Computed values

Calculations on interstitial H in amorphous In-Sc oxide (In:Sc = 5:1) (mean over sites) with HISS (remark: a learned potential made the glass; not checked against measurements; some of its traps are shallow in r2SCAN, and may ionise in a larger cell) yield a transition level below conduction band (+1/-1) of -0.50 eV and a transition level below conduction band (+1/-1, after any downhill hop at each charge) of -0.51 eV. Calculations on the P63mc phase of GaN incorporating 1.2×10²¹ Ti atoms per cm³ in place of 2.78% of its Ga atoms (periodic array of neutral dopants, at the undoped r2SCAN lattice, site symmetry m, no spin-orbit coupling) with LAK on r²SCAN geometries (remark: not checked against measurements; another form is close in energy, and other methods may prefer it; dopant states pin the Fermi level, so the carrier count is an estimate) yield a share of the conduction band edge on Ti of 0.4 % and a spin splitting of the conduction band edge (minority minus majority) of 0.008 eV. With B3LYP-D4/C-PCM, we obtain for the first transition state in the aqueous cleavage of the B-N bond of B(NH2)2-NHB(NH2)2 (a cluster model of boron nitride) by OH⁻ (3 further explicit waters, etchant at 1 mol/L, associative path; at this point: B-O forms) a B-N distance (bond to the leaving group) of 1.461 Å, a magnitude of the imaginary frequency of 257 cm-1, a B-O distance (forming bond) of 2.190 Å and an angle between the forming bond and the bond to the leaving group of 101 degrees. With r²SCAN on HSE06 geometries, we obtain for a Co interstitial (Co_i) in alpha-Ge (at the measured lattice, charge +1, spin 1, about Td symmetry, nucleus: Ge with 4 Ge at 2.45 to 2.49 Å and 1 Co at 2.85 Å, 2.85 Å from the atom with the most spin, mean of 6 alike) a net spin on the atom (in its Voronoi cell) of -0.009 electrons. Calculations on the short-circuited Mo(110)/Pca2_1-Hf0.5Zr0.5O2(001)/Mo(110) heterostructure (8 cation planes thick, ordered alloy, bcc Mo strained to fit the film, abrupt single-domain model, polarization counted from cubic fluorite, polarized from bottom to top, with one added H atom in the bottom electrode, one per 79 Å², neutral cell, planes counted from the interface that the polarization points away from) with r²SCAN+rVV10 (remark: not checked against measurements) yield an out-of-plane polar cation-anion offset in cation plane 2 of 0.27 Å, an out-of-plane polar cation-anion offset in cation plane 3 of 0.28 Å, an out-of-plane polar cation-anion offset in cation plane 4 of 0.28 Å, an out-of-plane polar cation-anion offset in cation plane 5 of 0.29 Å, an out-of-plane polar cation-anion offset in cation plane 6 of 0.29 Å and an out-of-plane polar cation-anion offset in cation plane 7 of 0.28 Å. Calculations on the reaction B-C + HBr → B-Br + H-C of one molecule with one B-C bond in amorphous SiBCN with 8 at.% H (Si28B24N54C8H10 model) (at one 1.72 Å bond picked for a low transition state, with the attacked B bonded to 1 N and 2 C, and the leaving C to 4 B at angles of 87°, 109° and 119° to the bond) with r²SCAN on r²SCAN+rVV10 geometries (remark: the same calculation in r2SCAN+rVV10 missed its lab check on reaction energies; the glass is a bond-switching model; this glass's gap and easiest reactions may be those of defects; the molecule splits at another bond first) yield a reaction energy (from the free gas and the empty glass, negative if favourable) of -0.61 eV. With DFT-r2SCAN, we obtain for cubic Cl1 Na1 in Fm-3m (in shear on (001) along [110], other stresses relaxed) a stiffness of the softest long-wavelength acoustic wave (at 28% shear strain) of 2.5 GPa. Calculations on gaseous RuHF3 (name: trifluorohydridoruthenium) with G0W0@ωB97X-D3(BJ)//ωB97X-D3(BJ) (remark: not checked against measurements; a ground state's spin is unsure) yield a binding energy of occupied level 7 (counted from the highest, with levels of like energy grouped) of 17.3 eV and a binding energy of occupied level 8 (counted from the highest, with levels of like energy grouped) of 36.5 eV. Calculations on a W–Zn defect pair (WIn–ZnGa) in monoclinic Ga1 In1 O4 Zn1 in P2/m (Ga and Zn ordered in rows, charge +1, spin 1/2, on the In site with 6 O at a mean 2.19 Å, about C1 symmetry, nucleus: O with 1 W at 1.99 Å, 1 Zn at 2.07 Å and 2 In at 2.23 Å, 1.99 Å from the atom with the most spin) with r²SCAN on HSE06 geometries (remark: in a test radical the isotropic part was over 25% off the all-electron value) yield an isotropic ¹⁷O hyperfine coupling a of -7.92 MHz and an axial ¹⁷O hyperfine coupling b (A∥ = a + 2b) of -5.39 MHz. With BEEF-vdW on rev-vdW-DF2 geometries, we obtain for an ordered monolayer of the phosphonic acid C7H9O3P (R-PO(OH)2 → RPO3H* + ½ H2, R = benzyl) on clean Au(111) (remark: this kind of calculation missed its lab check; without the herringbone reconstruction) a packing density with the lowest energy per molecule (out of 3.43, 3.92 and 4.58) of 3.43 molecules/nm². With DD-PBE0 on HSE06 geometries, we obtain for a Pd-for-Si substitution (PdSi) in 4H-SiC (4H polytype, charge -1, spin 3/2, on the hexagonal site of Si, about C3v symmetry, nucleus: Si with 4 C at 1.87 to 1.89 Å, 6.18 Å from the atom with the most spin, mean of 3 alike) (remark: the isotropic part lacks core polarization) an isotropic ²⁹Si hyperfine coupling a of -2.34 MHz and an axial ²⁹Si hyperfine coupling b (A∥ = a + 2b) of -0.20 MHz. Calculations on the reaction AlMe3 → AlMe2* + Me* (dissociative adsorption) on clean InAs(110) (1.57 nm² cell) with transition-state theory on RPBE//r²SCAN+rVV10 (remark: r2SCAN+rVV10 missed its lab check on barriers) yield a log10 of the rate of crossing the barrier in s⁻¹ (from the gas at 1 Torr, per free site, 100 °C) of -5.0, a log10 of the rate of crossing the barrier in s⁻¹ (from the gas at 1 Torr, per free site, 200 °C) of -4.0, a log10 of the rate of crossing the barrier in s⁻¹ (from the gas at 1 Torr, per free site, 300 °C) of -3.3 and a log10 of the rate of crossing the barrier in s⁻¹ (from the gas at 1 Torr, per free site, 400 °C) of -2.8.